[LDA] lanthanum copper antimonide (LaCuSb) (P63/mmc): calculated E_gap = 0.0 eV